First-principles data

PET-OMat-S (machine-learned potential) gives LaGa₂ (P6/mmm, No. 191) (-0.75% biaxial strain in the (0001) plane) an energy relative to the unstrained cell of 1.139 meV/atom and a mean in-plane stress, positive in tension of -1.017 GPa.
MACE-MPA-0 (machine-learned potential) gives FePdNi₂ (R3m, No. 160) (-3% uniaxial strain along [0001], other dimensions held) an energy relative to the unstrained cell of 13.17 meV/atom and a uniaxial stress, positive in tension of -11.50 GPa.
SevenNet-l3i5 (machine-learned potential) gives InP (P-6m2, No. 187) a shear modulus (Hill average) of 13.41 GPa, a Young's modulus (Hill average) of 37.11 GPa and an energy relative to the R-3m structure of 331.7 meV/atom. When InP (F-43m) is measured, the shear modulus is 34 GPa. When InP (zincblende, F-43m) is measured, the Young's modulus is 92 GPa (single crystal, 300 K, any direction within (111) plane, derived from measured elastic constants, ultrasound velocity).
PBE+D3(BJ) predicts that MgZn3Te4 (Amm2) (-0.75% biaxial strain in the (001) plane) has a volume of 29 Å³ per atom.